Simulation summary

1. LaMgFe2O6 in P1: HSE06 hybrid DFT calculated band gap E_g 0.7 eV
2. Rb2Te3 in Immm: r2SCAN+rVV10 calculated band gap E_g 0.9 eV
3. RuCsHBr6 in No. 2: HSE06 hybrid DFT calculated band gap E_g 1.5 eV
4. Na4TlY3O8 in R-3m: HSE06 hybrid DFT calculated band gap E_g 3.0 eV
5. TaLiNa2S4 in No. 111: HSE06 hybrid DFT calculated band gap E_g 4.2 eV
6. Ir2Ho5 in No. 15: r2SCAN meta-GGA (remark: 4f levels left out) calculated band gap E_g 0.0 eV
7. NpTlH2Br8 in No. 2: HSE06 hybrid DFT calculated band gap E_g 1.7 eV
8. NaSr2LaS4 in P2/m: r2SCAN+rVV10 calculated band gap E_g 2.1 eV
9. Ti3CoCu2S8 in No. 166: HSE06 hybrid DFT calculated band gap E_g 0.0 eV
10. VInSbF6 in No. 143: GW (G0W0@r2SCAN) calculated band gap E_g 3.2 eV
11. AlBa3As3 in No. 62: r2SCAN+rVV10 calculated band gap E_g 0.7 eV
12. MnBaSi3O9 in No. 188: HSE06 hybrid DFT calculated band gap E_g 4.1 eV
13. AuYSrTe3 in No. 62: r2SCAN+rVV10 calculated band gap E_g 0.9 eV
14. RuSe2 in Pnnm: HSE06 hybrid DFT calculated band gap E_g 1.4 eV [experimental value: RuSe2 (Pa-3): optical gap = 1.0 eV (298 K)]
15. C6H4BO2Cl in No. 15: HSE06 hybrid DFT calculated band gap E_g 4.5 eV
16. AlAu2 in No. 62: r2SCAN meta-GGA calculated band gap E_g 0.0 eV [experimental value: AlAu2 (phase not stated): band gap = 0 eV (metallic, no gap)]
17. Rb3Ce2PaS6 in C2/m: HSE06 hybrid DFT calculated band gap E_g 0.0 eV
18. K2PbCrCl6 in P-1: HSE06 hybrid DFT calculated band gap E_g 2.8 eV
19. InFeF3 in No. 140: HSE06 hybrid DFT calculated band gap E_g 2.8 eV
20. vanadium dibromide (VBr2) in No. 164: HSE06 hybrid DFT calculated band gap E_g 4.1 eV
21. OsLi5O5 in No. 12: r2SCAN meta-GGA calculated band gap E_g 1.4 eV
22. SnZnSrF6 in No. 149: HSE06 hybrid DFT calculated band gap E_g 4.8 eV
23. LiNa2AsS4 in No. 121: HSE06 hybrid DFT calculated band gap E_g 2.7 eV
24. OsPtBaO6 in No. 149: HSE06 hybrid DFT calculated band gap E_g 0.8 eV
25. MoP4O12 in No. 15: HSE06 hybrid DFT calculated band gap E_g 2.2 eV
26. ThSO6H2 in No. 62: HSE06 hybrid DFT calculated band gap E_g 7.3 eV
27. MoYN3 in No. 11: HSE06 hybrid DFT calculated band gap E_g 2.2 eV
28. InAu6V in No. 123: HSE06 hybrid DFT calculated band gap E_g 0.0 eV
29. Y2Si(PO4)2(P2O7) in P21212: HSE06 hybrid DFT calculated band gap E_g 7.6 eV
30. CsPtP2O8 in No. 148: HSE06 hybrid DFT calculated band gap E_g 0.0 eV
31. Ba3BiIr2O9 in C2/c: HSE06 hybrid DFT calculated band gap E_g 0.7 eV
32. ZnTa4S8 in F-43m: HSE06 hybrid DFT calculated band gap E_g 0.6 eV